DFT results

Tb2O5C [Cmcm]; r2SCAN; electron effective mass along [100]: 0.83 mₑ; electron effective mass along b: 0.87 mₑ; m_e*[001]: 2.4 mₑ
C6H9Br2IN2 [P-1]; r²SCAN+rVV10; shear modulus μ: 4.7 GPa; Young's modulus of elasticity: 12.6 GPa; ν: 0.33; density: 2.59 g/cm3; bulk modulus: 11.8 GPa; universal anisotropy: 4.1
CsNiPdF6 [C2]; r²SCAN+U; V_zz at the Cs nucleus: -13.6 ×10²¹ V/m²; asymmetry parameter of the electric field gradient at Cs: 0.23; magnitude of the Cs quadrupole coupling constant: 1.13 MHz; highest Cs NQR frequency: 0.241 MHz; V_zz at the Ni nucleus: 2.42 ×10²¹ V/m²; asymmetry parameter of the electric field gradient at Ni: 0.04
calcium nickel antimonide CaNi5Sb3 [Cmcm]; r2SCAN; DOS at the Fermi level: 0.51 per eV per atom
intermetallic AuSn [P2_1/m]; r2SCAN; C11: 115 GPa; C12: 84.0 GPa; C13: 60.0 GPa; C22: 86.8 GPa; C23: 55.7 GPa; C33: 143 GPa
RuSe3O9 [Cc]; r²SCAN shifted to the HSE06 gap; calculated absorption onset energy minus bandgap: 0.15 eV; absorption threshold for vertical transitions at α = 10 μm⁻¹: 3.10 eV; α_direct at λ = 589 nm: 0.00 per μm; ideal PCE at 0.5 μm absorber thickness (direct transitions only): 10.8 %
intermetallic VRu2Ir [Amm2]; r2SCAN; plasma frequency: 4.41 eV; √⟨v_F²⟩: 3.21 ×10⁵ m/s; product of resistivity and mean free path: 9.28 ×10⁻¹⁶ Ω m²; min. plasma freq.: 3.88 eV; largest principal plasma frequency: 5.24 eV; resistivity scaling figure of merit ρλ for the best axis: 6.48 ×10⁻¹⁶ Ω m²
Hf4AuSb [C2/m]; r2SCAN; N(E_F) with SOC: 0.51 per eV per atom